Calculations on an O atom (neighbours Ga at 1.83 Å (which has 4 O), In at 2.07 Å (5 O), In at 2.19 Å (6 O)) in amorphous indium gallium zinc oxide with an atomic ratio of In:Ga:Zn = 5:1:6 (defect-free, melt-quenched sample 2, broadened by 1 eV, energy scale aligned to the experimental peak of ZnO) with r²SCAN with half a core hole (remark: such values missed their lab check; a learned potential made the glass) yield an onset of the O K-edge absorption (where the cross-section reaches 0.25 Mb) of 531.86 eV, a centroid of the O K-edge absorption (over 528 to 548 eV) of 538.59 eV, a peak energy of the O K-edge absorption (1st of 3 peaks) of 535.3 eV, a peak energy of the O K-edge absorption (2nd of 3 peaks) of 536.9 eV and a peak energy of the O K-edge absorption (3rd of 3 peaks) of 541.1 eV. With transition-state theory on ωB97M-V//r²SCAN+rVV10, we obtain for the reaction O-Si(nPr)(OMe)2* + H2O → O-Si(OH)(OMe)2* + C3H8 (co-reactant's ligand exchange; following O-H* + Si(nPr)(OMe)3 → O-Si(nPr)(OMe)2* + MeOH; the grafted Si is bonded to one O of the surface) on hydroxylated (101) surface of α-cristobalite SiO₂, 4.9 OH nm⁻², all single silanols (surface supercell of 1.63 nm²) (remark: r2SCAN+rVV10 missed its lab check on barriers; a higher saddle may lie on the way) a log10 of the rate of crossing the barrier in s⁻¹ (from the gas at 1 Torr, per free site, 100 °C) of -23.4, a log10 of the rate of crossing the barrier in s⁻¹ (from the gas at 1 Torr, per free site, 200 °C) of -18.1, a log10 of the rate of crossing the barrier in s⁻¹ (from the gas at 1 Torr, per free site, 300 °C) of -14.5, a log10 of the rate of crossing the barrier in s⁻¹ (from the gas at 1 Torr, per free site, 400 °C) of -12.1, a log10 of the rate constant of crossing the barrier in s⁻¹ (from the adsorbed state, 100 °C) of -19.4 and a log10 of the rate constant of crossing the barrier in s⁻¹ (from the adsorbed state, 200 °C) of -12.7. With HSE06 on r²SCAN+rVV10 geometries, we obtain for an NbOI2-type monolayer of NbOBr2 (at +2% biaxial strain, relaxed from a polar start) (remark: not checked against measurements) a theoretical band gap of 1.9 eV. With HSE06 ΔSCF on r²SCAN+rVV10 geometries, we obtain for a surface Al atom (bonded to 5 O, and to F of the adsorbate; 2.1 Å below the adsorbate-free surface's top heavy atom) beside intact adsorbed CH2F2 on a-Al₂O₃ with OH coverage of 7.2 nm⁻² (coverage = 0.90/nm2) (remark: its lab check passed, but had no case like this; one small patch, and a learned potential made the glass; the surface is metastable, as it has a lower form; its calibration, in a metal, may not carry over) a core-level Al 2p3/2 binding energy (from the vacuum level of the adsorbate-free surface, calibrated to one measured line) of 80.08 eV.